Simulation summary

crystal & space group & system & functional & remark & result \\
\hline
InGa3O6 & R3 & carriers: electrons & full matrix elements in PBEsol, on HSE06's bands & - & electron mobility calculated with full electron–phonon matrix elements 380 cm² V⁻¹ s⁻¹ \\
rhombohedral Se₂TlY & #166 & carriers: electrons & full matrix elements in PBEsol, on HSE06's bands & - & electron mobility calculated with full electron–phonon matrix elements 12 cm² V⁻¹ s⁻¹ \\
tetragonal As₄Ga₂GeZn & #121 & carriers: both & full matrix elements in PBEsol, on HSE06's bands & not converged & electron mobility calculated with full electron–phonon matrix elements 9300 cm² V⁻¹ s⁻¹ \\
Cu2InGaO4 & P-3m1 & - & full matrix elements in PBEsol, on HSE06's bands & - & electron mobility calculated with full electron–phonon matrix elements 190 cm² V⁻¹ s⁻¹ \\
rhombohedral O₆SnSr₄ & #167 & - & full matrix elements in PBEsol, on HSE06's bands & - & electron mobility calculated with full electron–phonon matrix elements 83 cm² V⁻¹ s⁻¹ \\
α-ZrNI & Pmmn & carriers: electrons & full matrix elements in PBEsol, on HSE06's bands & - & electron mobility calculated with full electron–phonon matrix elements 77 cm² V⁻¹ s⁻¹ \\
SrSnN2 & R-3m & carriers: electrons & full matrix elements in PBEsol, on HSE06's bands & - & electron mobility calculated with full electron–phonon matrix elements 930 cm² V⁻¹ s⁻¹ \\
rhombohedral ScSe₂Tl & #166 & carriers: electrons & full matrix elements in PBEsol, on HSE06's bands & - & electron mobility calculated with full electron–phonon matrix elements 23 cm² V⁻¹ s⁻¹ \\
tetragonal PtS₂Zn & #131 & carriers: both & full matrix elements in PBEsol, on HSE06's bands & - & electron mobility calculated with full electron–phonon matrix elements 270 cm² V⁻¹ s⁻¹ \\
Zn2AlPSe2 & Cmc21 & carriers: electrons & full matrix elements in PBEsol, on HSE06's bands & - & electron mobility calculated with full electron–phonon matrix elements 760 cm² V⁻¹ s⁻¹ \\
iodargyrite (silver monoiodide) & - & - & full matrix elements in PBEsol, on HSE06's bands & - & electron mobility calculated with full electron–phonon matrix elements 220 cm² V⁻¹ s⁻¹; μh from full matrix elements 37 cm² V⁻¹ s⁻¹ \\
triclinic BeHgSe₅Zn₃ & #1 & carriers: electrons & full matrix elements in PBEsol, on HSE06's bands & - & electron mobility calculated with full electron–phonon matrix elements 590 cm² V⁻¹ s⁻¹ \\